When Ti2AuC [Cmcm] is calculated with DFT (r2SCAN), the field gradient Vzz (C) is 0.79 ×10²¹ V/m² and the field gradient's asymmetry (C) is 0.26.
When NH4ReCl6 [C2/c] is calculated with r²SCAN+rVV10, the formation energy is -0.81 eV/atom.
When C18H15N3O4 [P-1] is calculated with r²SCAN+rVV10, the theoretical band gap is 2.73 eV.
We ran DFT (r2SCAN) on Mg5Rh6P [Immm] and found that its permittivity at 633 nm (ε1) is -5.0 and its permittivity at 633 nm (ε2) is 17.
We ran DFT (r2SCAN) on Mg8PdZn2 [C2/m] and found that its formation energy is -0.17 eV/atom.
When K8As2Se [Immm] is calculated with r²SCAN+rVV10, the mean Bader charge (K) is 0.71 e, the mean Bader charge (As) is -2.07 e and the mean Bader charge (Se) is -1.58 e.
When CaGe2Br6 [C2/m] is calculated with r²SCAN+rVV10, the theoretical least direct gap is 2.88 eV.
When Sr3Al2WO9 [P-3m1] is calculated with DFT (r2SCAN), the r2SCAN gap without the coupling is 2.48 eV.
We ran r²SCAN+rVV10 on Ba2MgSb2 [Ibam] and found that its elastic constant (C11) is 52.2 GPa, its elastic constant (C12) is 27.2 GPa, its elastic constant (C13) is 21.5 GPa, its elastic constant (C22) is 65.6 GPa, its elastic constant (C23) is 14.3 GPa and its elastic constant (C33) is 68.9 GPa.
We ran DFT (r2SCAN) on Ca3NiPt8 [R-3m] and found that its mean Bader charge (Ca) is 1.43 e, its mean Bader charge (Ni) is 0.07 e and its mean Bader charge (Pt) is -0.55 e.
When ZrMnAs [I4/mmm] is calculated with DFT (r2SCAN), the states at the Fermi level per eV per atom of its element (Zr 4d) is 0.63, the states at the Fermi level per eV per atom of its element (Mn 3d) is 0.50, the states at the Fermi level per eV per atom of its element (As 4s) is 0.008 and the states at the Fermi level per eV per atom of its element (As 4p) is 0.076.
When Ca3Pd4Al2 [C2/m] is calculated with DFT (r2SCAN), the states at the Fermi level per eV per atom of its element (Ca 3d) is 0.30, the states at the Fermi level per eV per atom of its element (Pd 4d) is 0.17 and the states at the Fermi level per eV per atom of its element (Al 3p) is 0.71.
When VNi6Pd [P4/mmm] is calculated with DFT (r2SCAN), the mean Bader basin volume (V) is 9.1 Å³, the mean Bader basin volume (Ni) is 11.1 Å³ and the mean Bader basin volume (Pd) is 14.5 Å³.
When C6H2ClLi2N9 [P1] is calculated with r²SCAN+rVV10, the electrons per atom (filled shells, Cl 3p) is 5.7 and the band centre from the valence band top (filled shells, Cl 3p) is -2.26 eV.
When La2Cu2O5 [C2/m] is calculated with DFT (r2SCAN), the mean spins with what they induce (Cu) is 0.61 μB.
We ran DFT (r2SCAN) on molybdenum tetraphosphide [C2/c] and found that its elastic constant (C46) is -5.3 GPa.
When VNiIr6 [Fmmm] is calculated with DFT (r2SCAN), the interband ε2 (0.5 eV) is 169, the interband ε2 (0.75 eV) is 123, the interband ε2 (1 eV) is 92, the interband ε2 (1.25 eV) is 65, the interband ε2 (1.5 eV) is 53 and the interband ε2 (2 eV) is 44.
We ran DFT (r2SCAN) on recoil-free γ-ray resonance absorption by iridium-193 in SrCa6Ir [C2/c] and found that its isomer shift against Ir metal (Ir) is 3.03 mm/s.
When KNiPO4·H2O [Pmn21] is calculated with r²SCAN+U, the electrons per atom (filled shells, P 3p) is 1.1, the band centre from the valence band top (filled shells, P 3p) is -4.95 eV, the electrons per atom (filled shells, O 2p) is 5.1 and the band centre from the valence band top (filled shells, O 2p) is -3.16 eV.
When La4RhIrAu2 [P2/m] is calculated with DFT (r2SCAN), the plasma frequency is 3.36 eV, the rms Fermi velocity is 5.19 ×10⁵ m/s, the resistivity times mean free path is 24.5 ×10⁻¹⁶ Ω m², the lowest plasma frequency is 3.15 eV, the highest plasma frequency is 3.75 eV and the resistivity times mean free path along best axis is 19.5 ×10⁻¹⁶ Ω m².
We ran DFT (r2SCAN) on marcasite-type ruthenium diantimonide and found that its shear modulus is 88.2 GPa, its Young's modulus is 215 GPa, its Poisson ratio is 0.22, its density is 8.87 g/cm³, its hydrostatic bulk modulus is 124 GPa and its universal anisotropy index is 0.56. Experiment gives it a density of 9.063 g/cm³ (loellingite, 298 K).
When Y3Te2 [R-3m] is calculated with r²SCAN+rVV10, the mean Bader basin volume (Y) is 25.0 Å³ and the mean Bader basin volume (Te) is 39.3 Å³.
We ran r²SCAN shifted to the HSE06 gap on Fr2EuP2O7 [C2/c] and found that its theoretical onset above band gap is 1.10 eV, its onset of direct absorption at 10 per μm is 4.46 eV, its direct absorption at 589 nm is 0.00 per μm and its efficiency of an ideal solar cell 0.5 μm thick by direct absorption is 1.7 %.
We ran r²SCAN+SOC on C12H17FN2O3 [P-1] and found that its valence spin splitting is 0.00 meV, its valence spin splitting coefficient α is 0.00 eV Å, its conduction spin splitting is 0.00 meV and its conduction spin splitting coefficient α is 0.00 eV Å.